Computed values

- Tl8Bi (I4/mmm, tetragonal): DFT-r2SCAN shortest Tl–Bi distance 3.41 Å, dNN(Tl–Tl) 3.43 Å
- K2SrBr2Cl2 (C2/m): r2SCAN+rVV10 shortest Sr–Cl distance 2.88 Å, shortest Sr–Br distance 2.98 Å, shortest K–Cl distance 3.20 Å
- Ca2CoIrO6 (P21/c): r2SCAN+U shortest Ir–O distance 1.93 Å, shortest Co–O distance 2.05 Å, shortest Ca–O distance 2.31 Å
- V3Rh4Ge (P21, monoclinic): DFT-r2SCAN dNN(V–V) 2.52 Å, shortest V–Ge distance 2.54 Å, shortest Rh–Ge distance 2.56 Å
- Ba2InPuO6 (P-1, triclinic): DFT-r2SCAN shortest Pu–O distance 2.13 Å, shortest In–O distance 2.17 Å, shortest Ba–O distance 2.75 Å
- C8H16Br2S2Se (C2/c): r2SCAN+rVV10 shortest C–H distance 1.09 Å, shortest C–S distance 1.83 Å, shortest Se–S distance 2.57 Å, shortest Se–Br distance 2.58 Å
- La3Mn4Sn4 (Immm): DFT-r2SCAN dNN(Mn–Mn) 2.79 Å, shortest Mn–Sn distance 2.80 Å, shortest La–Sn distance 3.29 Å
- Tl2AgCaBr5 (Cmc21, orthorhombic): r2SCAN+rVV10 shortest Ag–Br distance 2.59 Å, shortest Ca–Br distance 2.89 Å, shortest Tl–Br distance 3.22 Å
- Ba2Ag2Se3 (C2/m, monoclinic): r2SCAN+rVV10 shortest Ag–Se distance 2.71 Å, shortest Ba–Se distance 3.20 Å
- TaPdTe2 (P21/c, monoclinic): r2SCAN+rVV10 shortest Pd–Te distance 2.62 Å, shortest Ta–Te distance 2.79 Å
- SrLa3Ru (Cmmm, orthorhombic): DFT-r2SCAN shortest La–Ru distance 2.72 Å, shortest Sr–La distance 4.03 Å
- V12Co3Ni (Pmmm): DFT-r2SCAN dNN(V–V) 2.30 Å, shortest V–Co distance 2.57 Å, shortest V–Ni distance 2.59 Å